Simulation summary

## In-Ga-Zn oxide (amorphous, 2:3:1 metal atomic ratio), Ga atom (bonded to 4 O; 3.71 Å from the defect) at an O vacancy (charge +2; the missing O was bonded to 1 In, 1 Ga and 1 Zn; nearest metals Zn at 2.3 Å, In at 2.4 Å, Ga at 2.6 Å, In at 3.0 Å and In at 3.2 Å)
HSE06 on r2SCAN geometries results
remark: such values missed their lab check; a learned potential made the glass; includes a lasting rearrangement of the glass
⁷¹Ga quadrupole coupling C_Q (eQV_zz/h): -11.5 MHz

## the gas-phase dissociation SbMe2(OSiMe3) → SbMe(OSiMe3) + CH3
CCSD(T)//ωB97X-D3(BJ) results
remark: not checked against measurements
bond dissociation energy at 0 K: 2.53 eV

## homogeneous gas reaction in which GeH₃Cl and BH₃ swap ligands to yield GeH₄ and BH₂Cl
transition-state theory with Eckart tunneling on CCSD(T)//ωB97X-D3(BJ) results
remark: not checked against measurements; its basis overbinds saddles with such heavy atoms, so the barrier is probably too low
log10 k_HPL at 100 °C (k in cm³/molecule/s): -20.2
log10 k_HPL at 200 °C (k in cm³/molecule/s): -18.6
log10 k_HPL at 300 °C (k in cm³/molecule/s): -17.6
log10 k_HPL at 400 °C (k in cm³/molecule/s): -16.8

## reaction Ti(N(CH3)2)2Cl2* + H* → Ti(N(CH3)2)Cl2* + HN(CH3)2* on Si/Ti-terminated Ti5Si3(0001)
optB88-vdW//rev-vdW-DF2 results
remark: this method puts whole depositions too far uphill; the program warned about an electronic state
reaction energy for separately adsorbed reactants and products: 0.71 eV

## amorphous oxide of Ga and Zn in the atomic ratio 1:2, Zn atom (bonded to 4 O at 1.93 to 2.04 Å) (the lower in coupling of 2 such), no defects, quench #4
LAK on r2SCAN geometries results
remark: such values missed their lab check; a learned potential made the glass
QCC C_Q for Zn-67: -14.5 MHz

## wurtzite GaN (0001) film sandwiched between short-circuited IrO₂-terminated SrIrO₃(001) electrodes, 8 cation layers, ideal cubic perovskite SrIrO₃ strained to fit the film, single domain
PBEsol with a finer k-mesh on r2SCAN+rVV10 geometries results
remark: the same calculation in HSE06 missed its lab check; an electrode reconstructed; an interface reacted; sensitive to spin; in GaN, electron barriers came out too high and hole barriers too low
electron SBH at the interface on the tail side of the polarization vector: 0.95 eV
conduction-band offset from the electrode Fermi level (P toward the interface): 0.78 eV
p-type Schottky barrier with polarisation pointing away from the interface: 0.97 eV
Schottky barrier for holes Φ_Bp (P toward the contact): 1.14 eV

## bixbyite In2O3 [Ia-3], Mg on In's site next to Zr on In's site, charge +1, spin 1/2, on the In site with 6 O at a mean 2.18 Å and the In site with 6 O at a mean 2.19 Å, about C1 symmetry, nucleus: In with 6 O at 2.13 to 2.19 Å, 2.19 Å from the atom with the most spin
DD-PBE0 on HSE06 geometries results
remark: the isotropic part lacks core polarization
A_iso(¹¹⁵In): -158 MHz
¹¹⁵In anisotropic HF coupling A_aniso (A∥ = A_iso + 2A_aniso): -4.01 MHz

## cubic ZnS, (Na_{Zn}–V_{Zn}) defect complex, charge -1, atom: Zn with 4 S at 2.30 to 2.41 Å and 1 Na at 2.97 Å, 3.0 Å from the defect
r²SCAN results
ground-state Bader charge of Zn: 0.90 e
Zn Bader charge variation ΔQ with respect to the perfect lattice: -0.04 e

## gas-phase protolysis Pt(CH3)2(cod) + (CH3)3CNH2 → Pt((CH3)3CNH)(CH3)(cod) + CH4, cod: 1,5-cyclooctadiene
ωB97X-D3(BJ) results
change in entropy from reactants to products at 298 K and 1 bar: -48.5 J/(mol K)
zero-point energy correction to the reaction enthalpy: -1.9 kJ/mol

## intermetallic Al₃Ti [#139], freestanding 1.06-nm-diameter nanowire oriented along the [001] direction, Al3Ti-type (D022), 48 atoms per axial period, composition Al₃₆Ti₁₂
r²SCAN results
remark: partly reconstructed from the ideal cut; magnetic here, unlike the bulk, perhaps spuriously; functionals differ widely on its moments; another spin state competes
largest atomic moment, m_max: 1.07 μ_B
minimum local magnetic moment (negative if antiparallel to the largest): -0.93 μ_B
Σμ_i over all atoms in the 48-atom cell: 1.72 μ_B

## the aqueous oxidation of the Si-Si bond of SiHF2-SiH3 (a cluster model of silicon) by ClO⁻, 3 further explicit waters, etchant at 1 mol/L, multistep oxidation
r2SCAN-D4/SMD//B3LYP-D4 results
remark: this method missed its lab check; the change with temperature is unreliable; another path, with a much lower barrier, may be taken instead; a deeper minimum may come first, from which it would be higher; rough, as its top isn't a saddle; only the oxidant's O transfer was searched, and its Cl transfer may be much faster
base-10 logarithm of the per-bond Eyring rate in s⁻¹ at 80 °C and an etchant concentration of 1 mol L⁻¹: 6.5

## 2-atom rhenium cluster adsorbed on θ-TaN(0001) whose next N sites are all filled by NH, lowest-energy isomer identified, without surface reaction
RPBE results
remark: the same calculation in r2SCAN+rVV10 missed its lab check; rests on an intact structure that is metastable against reacting with the surface; an idealized termination
−E_form per atom of the adsorbed cluster, relative to isolated adatoms (positive = stable): 0.99 eV
E_detach (one atom to an isolated adatom): 1.99 eV
energy per atom relative to the bulk metal: 3.77 eV
E_bind per atom, free-atom reference (positive = stable): 3.28 eV